DFT results

At the HSE06 level, orthorhombic LiMgN shows a net spin moment of 0.00 μB per atom.

At the HSEsol level, TlPbI3 (Cmcm) shows a net spin moment of 0.00 μB per atom.

At the r²SCAN level, B3P (R-3m) shows a net spin moment of 0.00 μB per atom.

At the r²SCAN+rVV10 level, AgNbCl6 (R-3) shows a net spin moment of 0.00 μB per atom.